First-principles data

Calculations on Ti3MoRuCo (space group P4mm) with r2SCAN+rVV10 yield a density of states within about 0.4 eV of the Fermi energy of 0.737 states/eV per atom.
Calculations on ZrTiTa$_2$N$_4$ (space group Pmm2, #25) with optB88-vdW yield a density of states within about 0.4 eV of the Fermi energy of 0.375 states/eV per atom.
With r²SCAN, we obtain for Ir replacing W (Ir$_\text{W}$) in hP12-tungsten diboride (space group P6$_3$/mmc, #194) (1 in every 16 substituted) a density of states within about 0.4 eV of the Fermi energy of 0.260 states/eV per atom.
With HSE, we obtain for Au replacing Nb (Au$_\text{Nb}$) in A15 triniobium germanide (1 in every 24 substituted) a density of states within about 0.4 eV of the Fermi energy of 0.647 states/eV per atom.
With TM, we obtain for Au replacing Ir (Au$_\text{Ir}$) (next to 10 Ir and 2 Rh) in Ir$_7$Rh (space group Fm$\bar{3}$m, #225) (1 in every 28 substituted) a density of states within about 0.4 eV of the Fermi energy of 0.995 states/eV per atom.
Calculations on Hf3Zr3CN5 (space group P3m1) with rev-vdW-DF2 yield a density of states within about 0.4 eV of the Fermi energy of 0.288 states/eV per atom.
Calculations on a neutral Ga monovacancy (V$_\text{Ga}$) (site 3 of 4) in Y$_2$ScGa$_9$ (space group P4/mmm, #123) (48-site supercell) with r²SCAN yield a density of states within about 0.4 eV of the Fermi energy of 0.353 states/eV per atom.
With r2SCAN+rVV10, we obtain for Co substituting for Ta in Ta2N (space group P-31m) (1 in 18) a density of states within about 0.4 eV of the Fermi energy of 0.360 states/eV per atom, a spin polarization near E$_F$ of -6.86 %, a net magnetic moment of the simulation cell (spin only) of 2.355 μB and a largest atomic spin magnetic moment of 1.912 μB.
Calculations on Ba2Nb5O9 (space group P4/mmm) with DFT-LDA yield a density of states within about 0.4 eV of the Fermi energy of 0.221 states/eV per atom.
With GGA-PBEsol, we obtain for Sc$_3$C (space group Immm, #71) (remark: doubtful: it relaxed to a cell whose proportions differ from the given one's by over 8%) a density of states within about 0.4 eV of the Fermi energy of 1.130 states/eV per atom, a modulus of rigidity (Hill average) of 50.99 GPa, a Hill-averaged Young's modulus of 125.2 GPa, a polycrystalline Poisson's ratio ν (Hill average) of 0.228, a longitudinal wave speed c$_L$ in a polycrystal of 6.693 km/s and a transverse elastic wave velocity in the polycrystal of 3.974 km/s.
With HISS+SOC, we obtain for tetragonal NbVGe₂Sb₂ (space group P4mm, #99) a density of states within about 0.4 eV of the Fermi energy of 0.164 states/eV per atom.
Calculations on a neutral Ba monovacancy (V$_\text{Ba}$) in BaAg$_2$GaGe (space group P4/nmm, #129) (30-site supercell) with r²SCAN yield a density of states within about 0.4 eV of the Fermi energy of 0.524 states/eV per atom.